Calculated properties

Q: What does r2SCAN+rVV10 give for Ge3SbTe5 [P3m1]?
A: The shear modulus G is 14 GPa and the Young's modulus E is 36 GPa.

Q: What does r2SCAN+rVV10 give for Ag2CuAsO4 [P1]?
A: The shear modulus G is 21 GPa and the Young's modulus E is 58 GPa.

Q: What does r2SCAN+rVV10 give for Hg2CdSe3 [Cc]?
A: The shear modulus G is 13 GPa and the Young's modulus E is 36 GPa.

Q: What does r²SCAN give for Ta6MoN7 [P-6]?
A: The shear modulus G is 251 GPa and the Young's modulus E is 611 GPa.

Q: What does r²SCAN give for BaLaPd2 [Pbcm]?
A: The shear modulus G is 15 GPa and the Young's modulus E is 41 GPa.

Task: estimate the r²SCAN result for Ca2BN2H [Pnma].
Answer: shear modulus G 36 GPa and Young's modulus E 93 GPa

Task: estimate the r²SCAN result for ErHfN2 [R-3m].
Answer: shear modulus G 173 GPa and Young's modulus E 417 GPa

Q: What does r²SCAN give for Ta2Te2O11 [Imm2]?
A: The shear modulus G is 55 GPa and the Young's modulus E is 141 GPa.